Calculated properties

[HISS] (001) TaCo2B4 surface in Immm, #71, 6.2 Å thick film: density of states within about 0.2 eV of the Fermi energy = 0.313 states/eV per atom
[HSE06] (11-20) Ti2InN surface in P6_3/mmc, #194, 6.1 Å thick film: density of states within about 0.2 eV of the Fermi energy = 0.362 states/eV per atom
[HSE06] Sc4ZrZn in P4/mmm: density of states within about 0.2 eV of the Fermi energy = 0.761 states/eV per atom
[rev-vdW-DF2] Sc4Cu2ZnAl in R-3m: density of states within about 0.2 eV of the Fermi energy = 0.890 states/eV per atom
[PBEsol] (10-10) In2Sn7 surface in P-31m, #162, 14.8 Å thick film: density of states within about 0.2 eV of the Fermi energy = 0.471 states/eV per atom
[r2SCAN] (100) LaYbO3 surface in Pnma, #62, 12.0 Å thick film (remark: 4f levels left out): density of states within about 0.2 eV of the Fermi energy = 1.748 states/eV per atom
[PBEsol] Y2PtSi, (001)-cut slab, approximately 7 Å thick, indexed in the ordered unit cell, with Lu on the outermost Y sites: density of states within about 0.2 eV of the Fermi energy = 0.448 states/eV per atom
[HSE06] (100) Y2RhAl4Ge2 surface in I4/mmm, #139, 6.2 Å thick film: density of states within about 0.2 eV of the Fermi energy = 0.370 states/eV per atom